Simulation summary

formula	case	method	remark	a_iso(⁹¹Zr) [MHz]
monoclinic zirconium oxide	F(O)–C(O) pair, charge 0, spin 1/2, on the O site with 4 Zr at a mean 2.21 Å and the O site with 3 Zr at a mean 2.09 Å, about C1 symmetry, nucleus: Zr with 6 O at 2.07 to 2.33 Å and 1 C at 2.20 Å, 2.2 Å from the atom with the most spin	HSE	this charge is never the stable one; the isotropic part is numerically unsure by about 3 MHz; the isotropic part lacks core polarization	-4.58